formula; theory; remark; minimum thermal conductivity κ_min at 300 K from the Cahill model [W/m·K]; high-temperature minimum thermal conductivity (Cahill model) [W/m·K]; longitudinal sound speed cL [km s⁻¹]; transverse sound velocity [km s⁻¹]
amorphous B73H27 at 2.136 g/cm³; r2SCAN+rVV10; "a learned potential made the glass; the glass is under strong stress; the alloy has partly unmixed"; 2.0; 4.1; 11.7; 6.83
amorphous (HfO2)0.82(ZrO2)0.18; r2SCAN+rVV10; a learned potential made the glass; 0.95; 1.1; 4.99; 2.56
amorphous 75SiO2·16.2B2O3·8.8Al2O3; r2SCAN+rVV10; a learned potential made the glass; 0.98; 1.1; 5.35; 3.21
amorphous 38.9In2O3·27.8SnO2·26.4MgO·6.9SiO2; r2SCAN+rVV10; a learned potential made the glass; 0.98; 1.1; 5.41; 2.77
amorphous Ge24Sb37Se39; r2SCAN+rVV10; "a learned potential made the glass; its conductivities tend to be high"; 0.32; 0.33; 2.64; 1.48
amorphous 53SiO2·47CaO; r2SCAN+rVV10; a learned potential made the glass; 1.0; 1.2; 5.82; 3.12
amorphous 25.9In2O3·35HfO2·14Ga2O3·25.2ZnO; r2SCAN+rVV10; a learned potential made the glass; 0.91; 1.0; 4.89; 2.51
amorphous Si88H12 at 2.144 g/cm³; r2SCAN+rVV10; a learned potential made the glass; 1.0; 1.2; 7.15; 4.19
amorphous Ge19Si22As7Se52; r2SCAN+rVV10; "a learned potential made the glass; its conductivities tend to be high"; 0.33; 0.34; 2.67; 1.47
amorphous Hf52Ta48 oxide; r2SCAN+rVV10; a learned potential made the glass; 0.87; 0.96; 4.54; 2.41
amorphous 69.5Ta2O5·16.9ZrO2·13.6SiO2; r2SCAN+rVV10; a learned potential made the glass; 0.74; 0.79; 3.84; 2.21
amorphous 62Al2O3·31La2O3·7Sc2O3; r2SCAN+rVV10; a learned potential made the glass; 1.0; 1.2; 5.88; 3.09
amorphous Hf51La49 oxide; r2SCAN+rVV10; a learned potential made the glass; 0.77; 0.84; 4.48; 2.26
amorphous 61.1SiO2·25.7B2O3·13.2P2O5; r2SCAN+rVV10; a learned potential made the glass; 0.94; 1.0; 4.98; 3.00
amorphous 88.7Ta2O5·11.3HfO2; r2SCAN+rVV10; a learned potential made the glass; 0.76; 0.82; 4.00; 2.24
amorphous 66.7Al2O3·23.3MgO·10SrO; r2SCAN+rVV10; a learned potential made the glass; 1.3; 1.7; 7.34; 4.08